First-principles data

* CoMnB₂ [Pmc2₁, no. 26], at 2 GPa: r2SCAN meta-GGA volume 8 Å³ per atom
* Fe2Pd12ZnHg [I4/mmm], spins alternating (101) planes: DFT (PBEsol) volume 14 Å³ per atom
* Rh₂FeS₄ [P-1, no. 2]: DFT (PBEsol) volume 15 Å³ per atom
* Sn3SeTe2 [P-3m1], -1% uniaxial strain along [0001]: AM05 volume 30 Å³ per atom
* CdPb4SeTe4 [Imm2]: SG4 volume 32 Å³ per atom
* Sn₄ZnAlIn₄Mg₂ [I222, no. 23]: DFT (PBEsol) volume 24 Å³ per atom
* Ti₄Zr₂NbHfAs₄ [Amm2, no. 38]: DFT (PBEsol) volume 17 Å³ per atom
* CuBa₂O₃ [Immm, no. 71], biaxially strained by +1.2% in the (001) plane: PET-OMat-S (machine-learned potential) volume 18 Å³ per atom
* Ta2MnPt9 [P4/mmm]: r2SCAN meta-GGA volume 15 Å³ per atom
* IrRu₃ [Pmm2, no. 25]: DFT (PBEsol) volume 13 Å³ per atom
* Cs2Hg2Br2I3Cl [Pm]: SevenNet-0 (machine-learned potential) (remark: doubtful: it relaxed to a cell whose proportions differ from the given one's by over 8%) volume 50 Å³ per atom
* Kr [Fm-3m, no. 225]: r²SCAN+D3(BJ) volume 45 Å³ per atom